Calculated properties

## Cd2Si2AsP3 (space group C2, No. 5)
AMSET without the carriers' screening of phonons (r2SCAN's bands fitted to HSE06's, with spin-orbit coupling) results
AMSET-calculated mobility at 900 K for a hole concentration of 10¹⁹ cm⁻³: 16 cm² V⁻¹ s⁻¹